First-principles data

ωB97M-V/SMD//B3LYP-D4 with 12 explicit outer waters gives the solution-phase equilibrium C₆H₄N₃⁻ + [Zn(H₂O)₆]²⁺ ⇌ [Zn(C₆H₄N₃)(H₂O)₅]⁺ + H₂O (solvent: water) (ligand, in any protonation state: benzotriazole) (remark: this method missed its lab check; the method's mean absolute error on like measurements is 1.8 log units) a log10 of the binding constant at 25 °C of 4.1 and a standard Gibbs energy of reaction at 25 °C of -23.1 kJ/mol. PBEsol (partly with r2SCAN force constants) + T-matrix and Boltzmann transport gives a P atom occupying an O lattice site (PO) in monoclinic gallia (threefold-coordinated O site with two tetrahedral Ga neighbors, +1 charge state, P displaced off-site, free-carrier scattering neglected, defect concentration 1×10²⁰ cm⁻³) (remark: the same calculation in r2SCAN missed its lab check on dopants that give free carriers; the defect's scattering is probably a little low; the longest shear waves are probably too slow) a mean phonon-defect scattering rate from the force-constant change alone (1 THz) of 0.41 ns⁻¹. PBE0-D3(BJ) on r2SCAN+rVV10 geometries gives one HF molecule in OSG network (SiCOH) of composition Si₃₂C₁₆O₄₈H₃₂ whose bridging units are 25% CH₂ (bottleneck ring of one model cell (9 Si, 3 C, 6 O), center-to-nearest-atom distance 1.52 Å in the undisturbed glass, minimum contact distance 2.17 Å (F···H)) (remark: not checked against measurements; the glass is a bond-switching model) a barrier to permeation (highest point of the easiest path through the glass, relative to the free gas) of -0.06 eV and a barrier to diffusion (highest point of the easiest path through the glass, relative to the lowest site) of 0.46 eV. rev-vdW-DF2 on r2SCAN+rVV10 geometries gives individual Na atom on a free-standing 1H-WS₂ membrane with a hole of one W atom and the six S atoms bonded to it (remark: the same calculation in r2SCAN+rVV10 missed its lab check; may not be converged; the empty opening is metastable) an energy relative to the free atom (at the transition state for passing through) of -2.62 eV and an energy relative to an adatom on the pristine sheet (at the transition state for passing through) of -1.86 eV. DD-r2SCAN gives a Re atom occupying a Zr lattice site (ReZr) in monoclinic zirconium oxide (space group P2₁/c, #14) (net spin moment: 0 μB for charge -3, 1 μB for charge -4, metastable defect configuration for charge -3) (remark: one charge is never the lowest (negative U); a lower electronic state was found; such barriers missed their lab check, and real ones can be far lower) a classical capture barrier from the configuration-coordinate curves (electron capture at charge -3) of 0.07 eV and a Marcus capture barrier (electron capture at charge -3) of 0.07 eV. HSE06 ΔSCF on r2SCAN+rVV10 geometries predicts that Si(100)-(2×1), with one F on each dimer atom has a core-level Si 2p3/2 binding energy (interior line, about 6 Å deep, from the vacuum level, calibrated to one measured line) of 105.72 eV. LAK ΔSCF on r2SCAN geometries gives an O atom (neighbours Ga at 1.87 Å (which has 3 O), Zn at 2.02 Å (4 O), In at 2.22 Å (5 O), In at 2.31 Å (6 O); 2.91 Å from the defect) at interstitial H (charge -1; as H on metal; nearest metals Ga at 1.5 Å, In at 2.3 Å, In at 2.9 Å, In at 3.1 Å and In at 3.3 Å) in amorphous indium gallium zinc oxide with an atomic ratio of In:Ga:Zn = 2:1:1 (remark: not checked against measurements; a learned potential made the glass; usually not the lowest form at this charge; includes a lasting rearrangement of the glass; without the cell's charged background, about 0.2 eV higher per unit of positive charge) a core-level O 1s binding-energy shift (relative to its element's mean in the defect-free film) of 0.54 eV. r2SCAN+rVV10//rev-vdW-DF2 predicts that N(CH₃)₂ group transfer from adsorbed Al(N(CH₃)₂)I2 to the Al-terminated Al₃Ti(110) surface leaving adsorbed AlI₂ (remark: the same calculation in rev-vdW-DF2 missed its lab check) has an activation barrier from the adsorbed reactant of 0.91 eV and an energy of the transition state relative to the gas-phase reactant of -1.89 eV.